Within r²SCAN, Pt₅Ag₄ (space group I4/mmm, No. 139) is found to have a reflectance at 589 nm of 67.38 %, a refractive index at 589 nm of 1.992, an extinction coefficient at 589 nm of 3.934, a refractive index at 193 nm of 1.319 and an extinction coefficient at 193 nm of 1.520. TiPdGe (space group Pnma, No. 62) was studied in TPSS, where its reflectance at 589 nm equals 54.76 %, its refractive index at 589 nm equals 3.299, its extinction coefficient at 589 nm equals 3.269, its refractive index at 193 nm equals 1.535 and its extinction coefficient at 193 nm equals 1.950. Within TASK, W₃AgO₈ (space group C2/m, No. 12) is found to have a reflectance at 589 nm of 21.30 %, a refractive index at 589 nm of 1.293, an extinction coefficient at 589 nm of 1.146, a refractive index at 193 nm of 1.861 and an extinction coefficient at 193 nm of 0.885. Within MVS, ordered HgSe₀.₇₅S₀.₂₅ (space group Cc, No. 9) (remark: doubtful: the cells may differ in a second way, such as a distortion that only some of them made, so their differences needn't come from the stated change) is found to have a reflectance at 589 nm of 24.71 %. Nb₇Ge (space group I4/mmm, No. 139) was studied in r²SCAN, where its reflectance at 589 nm equals 62.30 %, its refractive index at 589 nm equals 2.692, its extinction coefficient at 589 nm equals 3.864, its refractive index at 193 nm equals 1.096 and its extinction coefficient at 193 nm equals 2.915. Ru2PO5 (space group I41/amd) (on the lattice of Fe2PO5) was studied in PBEsol (remark: doubtful), where its reflectance at 589 nm equals 35.87 % and its refractive index at 589 nm equals 2.790. Within LAK, Ag6InSn (space group P-6m2) is found to have a reflectance at 589 nm of 75.59 %, a refractive index at 589 nm of 1.566, an extinction coefficient at 589 nm of 4.368, a refractive index at 193 nm of 0.900 and an extinction coefficient at 193 nm of 1.446. Cr₄NiGaC₂ (space group P6̄m2, No. 187) (uniaxial strain ε = +0.75% along [112̄0]) was studied in r²SCAN, where its reflectance at 589 nm equals 59.88 %, its refractive index at 589 nm equals 3.296, its extinction coefficient at 589 nm equals 3.795, its refractive index at 193 nm equals 1.829 and its extinction coefficient at 193 nm equals 2.938. AuCu₂GaS₄ (space group I4̄2m, No. 121) was studied in r²SCAN, where its reflectance at 589 nm equals 2.292 %, its refractive index at 589 nm equals 1.131, its extinction coefficient at 589 nm equals 0.298, its refractive index at 193 nm equals 2.116 and its extinction coefficient at 193 nm equals 1.451. Mn3B (space group Pnma) was studied in PBEsol (remark: doubtful: two programs disagree under PBEsol), where its reflectance at 589 nm equals 65.64 %, its extinction coefficient at 589 nm equals 4.600 and its extinction coefficient at 193 nm equals 2.212. Within HSE06+BSE, β-PbO (space group Pbcm) (+2% uniaxial strain along [010]) is found to have a reflectance at 589 nm of 23.96 % and a refractive index at 589 nm of 2.918. Experimentally, unstrained PbO (massicot, Pbcm) has a refractive index of 2.51 (at 589 nm). Co₅Ru₄ (space group I4/mmm, No. 139) (same cell size and shape as Co₅Pt₄) was studied in PBEsol, where its reflectance at 589 nm equals 73.78 %, its refractive index at 589 nm equals 2.998, its extinction coefficient at 589 nm equals 5.455, its refractive index at 193 nm equals 0.880 and its extinction coefficient at 193 nm equals 2.161. Ni₄Rh₅Zn (space group P4/mmm, No. 123) was studied in LDA, where its reflectance at 589 nm equals 72.39 %, its refractive index at 589 nm equals 2.202, its extinction coefficient at 589 nm equals 4.652, its refractive index at 193 nm equals 1.095 and its extinction coefficient at 193 nm equals 1.750. Within HSE06, Sn₃Pb₅O₈ (space group I4mm, No. 107) is found to have a reflectance at 589 nm of 20.38 %, a refractive index at 589 nm of 2.646, an extinction coefficient at 589 nm of 0.008, a refractive index at 193 nm of 1.503 and an extinction coefficient at 193 nm of 1.457. La₂CoNiCu₂Si₄ (space group P4mm, No. 99) ((110)-plane biaxial strain: -1.5%) was studied in PBEsol, where its reflectance at 589 nm equals 48.12 %, its refractive index at 589 nm equals 2.552, its extinction coefficient at 589 nm equals 2.657, its refractive index at 193 nm equals 1.843 and its extinction coefficient at 193 nm equals 2.171. Within r²SCAN, Pd₅PbP (space group P4/mmm, No. 123) is found to have a reflectance at 589 nm of 61.68 %, a refractive index at 589 nm of 2.847, an extinction coefficient at 589 nm of 3.862 and an extinction coefficient at 193 nm of 1.684.